Calculated properties

At the harmonic transition-state theory on rev-vdW-DF2 level, N2H4* → NH2NH* + H* on Rh(211) at a MeCp precoverage of 1.7 nm⁻² (in-plane cell area 1.78 nm²) (remark: this method missed its lab check on clean surfaces' barriers; the layer has a lower arrangement that the search missed) shows a log10 of the forward rate constant in s⁻¹ at 200 °C of 8.2, a log10 of the forward rate constant in s⁻¹ at 300 °C of 9.1, a log10 of the forward rate constant in s⁻¹ at 400 °C of 9.7 and a log10 of the reverse rate constant in s⁻¹ at 300 °C, per site at unit coverages of 3.6.
According to DD-RSH-CAM, interstitial O in Mg3CdTe4 in P-43m (an ordered alloy) (remark: a lower state may be missing; spin-orbit coupling matters here, and is left out; this method missed its lab check) has a (+1/0) CTL above the VBM of 0.43 eV, a (+1/0) CTL below the CBM of 2.93 eV, a (0/−2) CTL above the VBM of 1.67 eV and a (0/−2) CTL below the CBM of 1.68 eV.